chlorine transfer from adsorbed SiCl₂ to the Si-terminated HfSi(210) surface (b < c < a setting) to form adsorbed SiCl
functional: r2SCAN+rVV10//rev-vdW-DF2
remark: not checked against measurements
reaction energy relative to isolated adsorbed species, without coadsorbate interactions: -0.30 eV

Ru(0001), with a quarter layer of O in hcp hollows (2×2), etch step *Ru + *OH + HF(g) → *Ru-F + H2O(g) (HF turning OH into H2O; once the site has reacted with 1 HF), 1.01 nm² surface cell
functional: RPBE//r2SCAN+rVV10
remark: not checked against measurements; other bonds change too
lowest reaction energy found among the sites, separated reactants to separated products: 0.09 eV